FeNb4Si (#124) / DFT (r2SCAN) / field gradient Vzz (Si): 3.68 ×10²¹ V/m² / field gradient's asymmetry (Si): 0.00
In3PdNi2Mg3 (#189) / DFT (r2SCAN) / field gradient Vzz (Mg): -1.07 ×10²¹ V/m² / field gradient's asymmetry (Mg): 0.09 / quadrupole coupling size (Mg): 5.16 MHz / highest NQR line (Mg): 1.55 MHz / field gradient Vzz (Ni): 1.47 ×10²¹ V/m² / field gradient's asymmetry (Ni): 0.00